Relaxed structures from a DFT study of randomly placed F atoms on Ir sites in Ir (Fm-3m); 2.9 per 100 lattice sites

They can include metastable forms, forms that only their symmetry keeps from distorting, and reference structures, such as a clean host or a free molecule. Many lattices were held, and may come from another functional. Learned potentials proposed many of the starting structures, and made any amorphous part.

A periodic cell (6 F and 202 Ir atoms), relaxed in PBEsol with the lattice free:
208
Lattice="3.834 -9.5826 9.5848 3.8236 -7.657 -11.4884 13.4064 5.7489 0.0041" pbc="T T T"
Ir 7.671 -5.762 -9.568
Ir 11.513 -5.748 -9.594
Ir 9.571 -3.826 -9.559
Ir 13.38 -3.821 -9.572
Ir 17.327 -3.79 -9.597
Ir 15.331 -1.94 -9.575
Ir 5.735 -7.598 -9.498
Ir 9.536 -9.575 -7.674
Ir 7.676 -7.651 -7.65
Ir 13.401 -1.914 -7.657
Ir 5.757 -9.578 -7.643
Ir 3.834 -7.654 -7.648
Ir 11.488 -7.661 -7.646
Ir 13.379 -5.751 -7.631
Ir 17.27 -5.768 -7.62
Ir 5.756 -5.727 -7.647
Ir 9.576 -5.736 -7.646
Ir 7.662 -3.816 -7.641
Ir 11.487 -3.825 -7.646
Ir 15.317 -3.793 -7.611
Ir 15.316 0.009 -7.634
Ir 5.73 -11.497 -5.752
Ir 7.663 -9.579 -5.756
Ir 15.316 -5.758 -5.75
Ir 15.321 -1.961 -5.784
Ir 13.368 0.016 -5.769
Ir 9.561 -11.486 -5.745
Ir 11.477 -9.574 -5.739
Ir 5.747 -7.662 -5.739
Ir 9.565 -7.66 -5.731
Ir 13.394 -7.664 -5.736
Ir 17.235 -7.673 -5.725
Ir 3.851 -5.732 -5.749
Ir 7.652 -5.737 -5.721
Ir 11.489 -5.746 -5.733
Ir 5.729 -3.824 -5.725
Ir 9.573 -3.828 -5.727
Ir 13.391 -3.837 -5.725
Ir 17.245 -3.834 -5.728
Ir 7.648 -1.916 -5.735
Ir 11.484 -1.916 -5.735
F 15.219 -0.363 -4.165
Ir 9.582 -13.41 -3.816
Ir 7.639 -11.487 -3.832
Ir 11.483 -11.495 -3.818
Ir 15.317 -11.509 -3.818
Ir 5.739 -9.577 -3.821
Ir 9.575 -9.587 -3.82
Ir 13.388 -9.58 -3.822
Ir 17.236 -9.585 -3.81
Ir 3.855 -7.672 -3.8
Ir 7.653 -7.662 -3.822
Ir 11.483 -7.663 -3.81
Ir 15.321 -7.665 -3.812
Ir 19.149 -7.668 -3.813
Ir 13.404 -5.75 -3.813
Ir 5.714 -5.735 -3.818
Ir 9.589 -5.738 -3.823
Ir 17.227 -5.747 -3.813
Ir 3.782 -3.828 -3.786
Ir 7.644 -3.836 -3.82
Ir 11.488 -3.81 -3.805
Ir 15.329 -3.813 -3.821
Ir 5.692 -1.92 -3.782
Ir 9.552 -1.906 -3.812
Ir 13.371 -1.944 -3.801
Ir 7.633 -0.017 -3.823
Ir 11.508 -0.013 -3.818
Ir 13.402 1.903 -3.828
Ir 1.899 -3.927 -1.971
Ir 5.838 0.127 -1.981
Ir 9.613 -15.345 -1.907
Ir 7.668 -13.415 -1.907
Ir 11.493 -13.438 -1.897
Ir 15.31 -13.401 -1.877
Ir 5.756 -11.514 -1.902
Ir 9.574 -11.498 -1.899
Ir 13.398 -11.493 -1.901
Ir 17.23 -11.502 -1.89
Ir 7.663 -9.587 -1.905
Ir 11.482 -9.578 -1.9
Ir 15.315 -9.578 -1.903
Ir 19.163 -9.582 -1.897
Ir 5.75 -7.668 -1.904
Ir 9.561 -7.655 -1.905
Ir 13.404 -7.666 -1.9
Ir 17.242 -7.674 -1.897
Ir 11.481 -5.753 -1.901
Ir 15.322 -5.751 -1.904
Ir 3.823 -5.743 -1.918
Ir 7.648 -5.746 -1.898
Ir 5.709 -3.809 -1.898
Ir 9.557 -3.838 -1.901
Ir 13.396 -3.832 -1.896
Ir 17.238 -3.838 -1.898
Ir 7.63 -1.885 -1.905
Ir 11.479 -1.908 -1.89
Ir 15.319 -1.933 -1.887
Ir 9.573 -0.011 -1.894
Ir 13.405 -0.017 -1.907
Ir 11.455 1.905 -1.88
Ir 13.436 3.806 -1.903
F 3.22 -1.55 -1.523
F 4.582 -0.338 -0.347
Ir 7.678 -15.335 0.01
Ir 9.585 -13.416 0.012
Ir 7.665 -11.498 0.014
Ir 11.49 -11.497 0.012
Ir 15.32 -11.496 0.019
Ir 5.745 -9.593 0.018
Ir 9.578 -9.583 0.014
Ir 13.416 -9.586 0.025
Ir 17.244 -9.584 0.015
Ir 3.833 -7.673 0.006
Ir 7.661 -7.679 0.01
Ir 11.495 -7.671 0.013
Ir 15.318 -7.663 0.01
Ir 19.154 -7.67 0.016
Ir 5.741 -5.755 0.008
Ir 9.576 -5.753 0.015
Ir 13.399 -5.751 0.01
Ir 17.234 -5.749 0.013
Ir 3.849 -3.893 0.018
Ir 7.642 -3.826 0.01
Ir 11.48 -3.837 0.015
Ir 15.319 -3.837 0.012
Ir 1.889 -2.107 -0.036
Ir 9.563 -1.914 0.013
Ir 13.398 -1.932 0.015
Ir 0.041 0.007 -0.004
Ir 7.643 0.028 -0.007
Ir 11.486 0.017 0.029
Ir 15.313 -0.011 -0.012
Ir 5.796 1.948 -0.02
Ir 13.375 1.879 0.005
Ir 11.516 3.825 0.012
Ir 5.808 -1.987 0.062
Ir 9.63 1.916 0.075
F 3.318 -1.275 1.241
Ir 7.657 -13.41 1.929
Ir 5.746 -11.506 1.929
Ir 9.569 -11.498 1.935
Ir 13.391 -11.494 1.945
Ir 7.657 -9.588 1.929
Ir 11.485 -9.576 1.928
Ir 15.335 -9.591 1.923
Ir 5.753 -7.67 1.934
Ir 9.566 -7.66 1.927
Ir 13.402 -7.666 1.928
Ir 17.227 -7.661 1.929
Ir 7.646 -5.757 1.919
Ir 11.489 -5.753 1.925
Ir 3.829 -5.742 1.926
Ir 15.326 -5.746 1.928
Ir 1.886 -3.866 1.926
Ir 5.718 -3.803 1.921
Ir 9.572 -3.834 1.922
Ir 13.401 -3.836 1.928
Ir 17.23 -3.823 1.926
Ir 7.652 -1.913 1.939
Ir 11.492 -1.898 1.934
Ir 15.317 -1.921 1.928
Ir 9.602 0.01 1.92
Ir 13.397 -0.022 1.923
Ir 5.795 0.016 1.973
F 11.66 2.243 2.337
Ir 5.741 -9.584 3.842
Ir 9.568 -9.582 3.844
Ir 13.406 -9.587 3.84
Ir 3.825 -7.657 3.836
Ir 7.659 -7.659 3.837
Ir 19.15 -7.661 3.841
Ir 13.408 -5.752 3.838
Ir 17.233 -5.753 3.838
Ir 5.734 -5.741 3.838
Ir 9.573 -5.747 3.832
Ir 3.822 -3.812 3.803
Ir 7.654 -3.836 3.838
Ir 9.57 -1.92 3.835
Ir 13.407 -1.928 3.849
Ir 15.321 -0.011 3.841
Ir 7.664 -11.504 3.874
Ir 11.492 -7.671 3.863
Ir 15.301 -7.669 3.86
Ir 11.49 -3.844 3.853
Ir 15.327 -3.836 3.851
Ir 11.485 -0.031 3.857
Ir 5.727 -11.534 5.718
Ir 7.667 -9.572 5.747
Ir 9.572 -7.657 5.742
Ir 13.44 -7.693 5.731
Ir 7.659 -5.738 5.741
Ir 11.474 -5.718 5.721
Ir 5.746 -7.657 5.751
Ir 15.33 -5.758 5.766
Ir 3.828 -5.747 5.755
Ir 9.571 -3.834 5.758
Ir 13.421 -3.849 5.761
Ir 17.231 -3.844 5.753
Ir 11.492 -1.922 5.764
Ir 15.326 -1.93 5.774
F 11.812 -7.35 7.418
Ir 5.728 -9.526 7.609
Ir 3.856 -7.683 7.664
Ir 7.685 -7.657 7.653
Ir 9.566 -5.741 7.671
Ir 13.434 -5.729 7.703
Ir 15.316 -3.872 7.688

A periodic cell (6 F and 202 Ir atoms), relaxed in PBEsol with the lattice free:
208
Lattice="3.8246 -7.6666 -11.4938 -11.4833 3.8243 -7.6598 7.6581 11.4927 -3.8237" pbc="T T T"
Ir -1.893 3.8 -21.066
Ir -0.001 5.736 -21.062
Ir -5.745 -1.932 -19.154
Ir -3.831 -0.016 -19.153
Ir -3.833 3.823 -19.151
Ir -1.925 5.736 -19.151
Ir 1.913 5.74 -19.153
Ir -1.925 1.907 -19.145
Ir -0.012 3.827 -19.139
Ir -0.003 7.655 -19.14
Ir -5.745 -3.846 -17.241
Ir -7.664 -1.931 -17.239
Ir -3.835 -1.93 -17.229
Ir -5.744 -0.012 -17.236
Ir -1.89 -0.026 -17.249
Ir -3.826 1.897 -17.24
Ir -0.009 1.908 -17.235
Ir 3.827 1.902 -17.229
Ir -1.92 3.833 -17.222
Ir 1.911 3.826 -17.229
Ir 5.744 3.82 -17.228
Ir -3.836 5.726 -17.226
Ir 0.004 5.739 -17.242
Ir 3.831 5.737 -17.231
Ir -1.915 7.651 -17.225
Ir 1.909 7.654 -17.207
Ir -0.008 9.558 -17.226
Ir -1.916 11.48 -17.224
Ir -3.83 -3.84 -15.318
Ir -0.014 -3.839 -15.311
Ir -5.746 -1.927 -15.323
Ir -1.924 -1.928 -15.324
Ir 1.912 -1.921 -15.319
Ir -7.656 -0.011 -15.319
Ir -3.831 -0.009 -15.298
Ir -0.013 -0.003 -15.301
Ir 3.826 -0.01 -15.318
Ir -5.749 1.893 -15.315
Ir -1.917 1.912 -15.312
Ir 1.914 1.907 -15.32
Ir 5.74 1.908 -15.313
Ir -3.838 3.805 -15.311
Ir 0.002 3.822 -15.316
Ir 3.826 3.827 -15.313
Ir 7.663 3.809 -15.313
Ir -1.904 5.741 -15.319
Ir 1.918 5.734 -15.318
Ir 5.751 5.735 -15.325
Ir -3.831 7.65 -15.312
Ir -0.009 7.642 -15.325
Ir 3.851 7.66 -15.342
Ir -1.914 9.567 -15.29
Ir 1.949 9.632 -15.326
F 2.055 8.019 -13.554
Ir 0.005 -5.759 -13.417
Ir -1.92 -3.838 -13.402
Ir 1.913 -3.836 -13.404
Ir -3.839 -1.94 -13.412
Ir 0.004 -1.929 -13.405
Ir 3.823 -1.925 -13.408
Ir -5.777 -0.013 -13.395
Ir -1.889 -0.029 -13.434
Ir 1.906 -0.003 -13.397
Ir 5.738 -0.004 -13.4
Ir -7.67 1.91 -13.407
Ir -3.841 1.94 -13.432
Ir -0.008 1.913 -13.393
Ir 3.821 1.913 -13.401
Ir 7.649 1.914 -13.399
Ir -5.758 3.819 -13.407
Ir -1.912 3.825 -13.409
Ir 1.912 3.847 -13.397
Ir 5.734 3.828 -13.402
Ir 9.567 3.828 -13.402
Ir -3.836 5.731 -13.406
Ir 3.822 5.739 -13.397
Ir 7.655 5.738 -13.394
Ir 0.025 5.753 -13.413
Ir -5.742 7.642 -13.394
Ir -1.899 7.638 -13.398
Ir 5.713 7.648 -13.399
Ir -3.8 9.562 -13.379
Ir -0.025 9.573 -13.385
Ir -1.898 11.433 -13.368
F -3.609 0.193 -11.754
Ir 0.038 7.571 -11.56
Ir 1.9 -5.744 -11.492
Ir -0.006 -3.828 -11.477
Ir 3.832 -3.849 -11.495
Ir -1.908 -1.937 -11.491
Ir 1.908 -1.925 -11.487
Ir 5.74 -1.923 -11.49
Ir -7.641 -0.012 -11.485
Ir -0.028 0 -11.487
Ir 3.824 -0.017 -11.496
Ir -9.569 1.901 -11.475
Ir -5.761 1.912 -11.453
Ir 1.909 1.908 -11.484
Ir 5.736 1.905 -11.477
Ir -7.657 3.827 -11.494
Ir -3.834 3.8 -11.493
Ir -0.02 3.815 -11.488
Ir 3.828 3.825 -11.49
Ir 7.657 3.827 -11.475
Ir -5.752 5.733 -11.488
Ir 5.739 5.737 -11.488
Ir 9.568 5.739 -11.481
Ir -1.927 5.758 -11.49
Ir 1.89 5.767 -11.505
Ir -3.862 7.635 -11.536
Ir 3.83 7.656 -11.48
Ir 7.642 7.663 -11.482
Ir -5.724 9.573 -11.491
Ir 1.873 9.621 -11.451
Ir -3.8 11.473 -11.496
Ir 0.004 11.503 -11.495
Ir -1.887 13.376 -11.481
Ir -1.914 1.935 -11.444
F -1.381 9.026 -10.963
Ir 1.919 -3.844 -9.567
Ir -3.821 -1.878 -9.612
Ir -0.002 -1.92 -9.564
Ir 3.823 -1.921 -9.575
Ir -5.735 -0.046 -9.616
Ir -1.933 -0.036 -9.572
Ir 1.91 -0.01 -9.575
Ir 5.737 -0.004 -9.579
Ir -7.667 1.917 -9.572
Ir -3.813 1.906 -9.574
Ir 3.809 1.92 -9.568
Ir -9.575 3.826 -9.577
Ir -5.753 3.849 -9.589
Ir 1.912 3.842 -9.585
Ir 5.735 3.828 -9.574
Ir -1.915 3.865 -9.569
Ir -7.669 5.737 -9.575
Ir -3.843 5.709 -9.586
Ir 3.826 5.747 -9.58
Ir 7.652 5.741 -9.565
Ir -0.026 5.754 -9.56
Ir -5.717 7.654 -9.575
Ir 1.886 7.66 -9.601
Ir 5.737 7.658 -9.572
Ir -3.863 9.617 -9.577
Ir 3.831 9.578 -9.57
Ir -1.912 11.494 -9.572
Ir 1.925 11.503 -9.58
Ir 0.018 13.417 -9.576
Ir -0.01 1.902 -9.535
Ir 0.01 9.647 -9.512
F -2.418 7.908 -9.336
F -5.484 1.822 -7.987
Ir -1.928 -1.919 -7.66
Ir 1.911 -1.924 -7.66
Ir -3.806 -0.045 -7.664
Ir -0.003 -0.018 -7.67
Ir 3.822 -0.007 -7.661
Ir -1.959 1.913 -7.675
Ir 1.92 1.921 -7.672
Ir 5.731 1.91 -7.662
Ir -7.655 3.81 -7.655
Ir 0.006 3.851 -7.679
Ir -5.764 5.71 -7.666
Ir -1.919 5.729 -7.655
Ir 1.911 5.747 -7.664
Ir 5.745 5.743 -7.654
Ir -0.011 7.652 -7.664
Ir 3.822 7.661 -7.656
Ir 7.644 7.655 -7.658
Ir 1.897 9.573 -7.671
Ir -3.821 3.842 -7.642
Ir 3.832 3.829 -7.644
Ir -3.864 7.635 -7.619
Ir -1.899 9.632 -7.616
Ir 5.746 9.571 -7.645
Ir 0.011 11.506 -7.648
Ir 3.835 11.486 -7.648
F -0.158 1.967 -5.946
Ir 3.784 1.91 -5.751
Ir -5.745 3.815 -5.752
Ir -1.919 7.66 -5.754
Ir 1.909 7.668 -5.752
Ir 0.01 -1.897 -5.731
Ir -1.921 -0.023 -5.735
Ir 1.897 -0.008 -5.745
Ir -3.803 1.904 -5.728
Ir -1.92 3.845 -5.734
Ir 1.909 3.833 -5.739
Ir -3.816 5.713 -5.743
Ir 0.002 5.727 -5.743
Ir 3.822 5.739 -5.743
Ir 5.736 7.646 -5.738
Ir 3.832 9.575 -5.738
Ir 7.669 9.559 -5.737
Ir 5.743 11.486 -5.737
Ir -5.736 1.904 -3.863
Ir -0.006 0.003 -3.83
Ir -1.919 1.919 -3.835
Ir 1.907 1.909 -3.838
Ir 0.001 3.832 -3.821
Ir 3.823 3.835 -3.829
Ir 1.915 5.742 -3.824
Ir 3.82 7.664 -3.829
Ir 5.752 9.567 -3.817
Ir -0.009 1.91 -1.95
Ir 1.915 3.826 -1.916
Ir 3.826 5.743 -1.913
Ir 0.001 -0.004 -0.002
